a TlGeSbBr6(11-20) slab (P312, #149) (14.3 Å film) was studied in HSE06, where its electron affinity (EA) equals 3.51 eV. LaZrNbN3 (P21/m) was studied in HSE06, where its electronic DOS in a window of about ±0.4 eV centered on the Fermi energy equals 0.255 states/eV per atom. a Ra2SrPo3(10-10) slab (P-3m1, #164) (17.4 Å film) was studied in HSE06 (remark: doubtful: it includes the strain energy of another functional's geometry), where its surface energy per unit area equals 0.59 J/m². Within PBEsol, a Gd-for-La substitution (Gd(La)) in T′-lanthanum cuprate (1 in 10) is found to have an electronic DOS in a window of about ±0.4 eV centered on the Fermi energy of 0.256 states/eV per atom, an electron spin polarization in an energy window around EF of 7.99 %, a net spin magnetization integrated over the cell of 6.987 Bohr magnetons and a largest local spin magnetic moment μ_spin of 6.844 Bohr magnetons.